{"formula": "Fe₂CoGe (iron cobalt germanide)", "sg": "P4/mmm, No. 123", "case": "ε_biax = -0.5% in the (100) plane", "xc": "DFT (r2SCAN)", "remark": "without LO-TO splitting", "highest Γ-point phonon frequency [cm^-1]": 281}
{"formula": "YWO₄ (yttrium tungsten oxide)", "sg": "Cmmm, No. 65", "xc": "BEEF-vdW", "calculated VBM–CBM gap [eV]": 0.0}